First-principles data

oxygen vacancy (V_O) in amorphous indium gallium zinc oxide with In:Ga:Zn = 4:1:1, independent structural model 7 with 174 atoms / DD-PBE0 + transition-state theory with r2SCAN prefactors (remark: a learned potential made the glass; not checked against measurements) / activation energy of the defect's diffusivity (charge +2, 100 to 400 °C): 1.41 eV / log10 of the diffusivity's Arrhenius prefactor in cm²/s (charge +2, 100 to 400 °C): -2.2
interstitial hydrogen in amorphous indium gallium oxide (In:Ga = 1:5), independent structural model 6 with 180 atoms / r2SCAN + transition-state theory (remark: a learned potential made the glass; the activation energy is too high, to judge by measurements) / activation energy of the defect's diffusivity (charge +1, 100 to 400 °C): 1.58 eV / log10 of the diffusivity's Arrhenius prefactor in cm²/s (charge +1, 100 to 400 °C): -1.4
O-vacancy defect in amorphous In₂O₃, independent structural model 6 with 180 atoms / HSE06 (relaxed in HSE06) + transition-state theory with r2SCAN prefactors (remark: a learned potential made the glass; not checked against measurements; the highest saddle's energy is only estimated; corrected for the glass's own relaxation) / activation energy of the defect's diffusivity (charge +2, 100 to 400 °C): 1.05 eV / log10 of the diffusivity's Arrhenius prefactor in cm²/s (charge +2, 100 to 400 °C): -1.5
low-density amorphous InGaZnO₄ (mass density 5.53 g/cm³) containing an H_i defect, independent structural model 7 with 168 atoms / HSE06 + transition-state theory with r2SCAN prefactors (remark: a learned potential made the glass; the activation energy is too high, to judge by measurements) / activation energy of the defect's diffusivity (charge +1, 100 to 400 °C): 1.16 eV / log10 of the diffusivity's Arrhenius prefactor in cm²/s (charge +1, 100 to 400 °C): -1.3
interstitial hydrogen in amorphous indium gallium oxide (In:Ga = 2:1), independent structural model 7 with 180 atoms / r2SCAN + transition-state theory (remark: a learned potential made the glass; the activation energy is too high, to judge by measurements) / activation energy of the defect's diffusivity (charge +1, 100 to 400 °C): 1.25 eV / log10 of the diffusivity's Arrhenius prefactor in cm²/s (charge +1, 100 to 400 °C): -2.1
oxygen vacancy (V_O) in amorphous indium gallium zinc oxide with In:Ga:Zn = 1:3:2, independent structural model 6 with 168 atoms / r2SCAN + transition-state theory (remark: a learned potential made the glass; not checked against measurements) / activation energy of the defect's diffusivity (charge +2, 100 to 400 °C): 1.72 eV / log10 of the diffusivity's Arrhenius prefactor in cm²/s (charge +2, 100 to 400 °C): -2.9
oxygen vacancy (V_O) in amorphous indium gallium zinc oxide with In:Ga:Zn = 3:1:1, independent structural model 1 with 168 atoms / HSE06 + transition-state theory with r2SCAN prefactors (remark: a learned potential made the glass; not checked against measurements) / activation energy of the defect's diffusivity (charge +2, 100 to 400 °C): 1.50 eV / log10 of the diffusivity's Arrhenius prefactor in cm²/s (charge +2, 100 to 400 °C): -0.1
an O vacancy in amorphous In-Ga-Zn oxide (In:Ga:Zn = 3:2:1), 174-atom sample no. 6 / DD-PBE0 + transition-state theory with r2SCAN prefactors (remark: a learned potential made the glass; not checked against measurements) / activation energy of the defect's diffusivity (charge +2, 100 to 400 °C): 1.54 eV / log10 of the diffusivity's Arrhenius prefactor in cm²/s (charge +2, 100 to 400 °C): 0.9
oxygen vacancy in amorphous Ga–Zn–O (Ga:Zn = 5:1), independent structural model 8 with 174 atoms / HISS + transition-state theory with r2SCAN prefactors (remark: a learned potential made the glass; not checked against measurements) / activation energy of the defect's diffusivity (charge +2, 100 to 400 °C): 1.88 eV / log10 of the diffusivity's Arrhenius prefactor in cm²/s (charge +2, 100 to 400 °C): -1.4
oxygen vacancy (V_O) in amorphous indium gallium zinc oxide with In:Ga:Zn = 2:1:3, independent structural model 5 with 162 atoms / HISS + transition-state theory with r2SCAN prefactors (remark: a learned potential made the glass; not checked against measurements) / activation energy of the defect's diffusivity (charge +2, 100 to 400 °C): 1.45 eV / log10 of the diffusivity's Arrhenius prefactor in cm²/s (charge +2, 100 to 400 °C): -2.1
oxygen vacancy in amorphous In–Zn–O (In:Zn = 2:1), independent structural model 1 with 168 atoms / HISS + transition-state theory with r2SCAN prefactors (remark: a learned potential made the glass; not checked against measurements) / activation energy of the defect's diffusivity (charge +2, 100 to 400 °C): 0.94 eV / log10 of the diffusivity's Arrhenius prefactor in cm²/s (charge +2, 100 to 400 °C): -0.4
oxygen vacancy (V_O) in amorphous indium gallium zinc oxide with In:Ga:Zn = 1:1:4, independent structural model 2 with 156 atoms / HSE06 + transition-state theory with r2SCAN prefactors (remark: a learned potential made the glass; not checked against measurements; corrected for the glass's own relaxation) / activation energy of the defect's diffusivity (charge +2, 100 to 400 °C): 1.51 eV / log10 of the diffusivity's Arrhenius prefactor in cm²/s (charge +2, 100 to 400 °C): 0.7